[HISS] an As vacancy with added F near the interface of Al2O3 on Ga-terminated GaAs(001), 1.7 Å into the GaAs from interface 1, the upper cation-terminated (001) face of GaAs against Al2O3 (remark: one site in one model; a metastable level in HSE06; includes a wider rearrangement of the stack; its depth differs with its charge; the same calculation in HSE06 missed its lab check): ε(-1/-2) − E_VBM, GaAs = 0.90 eV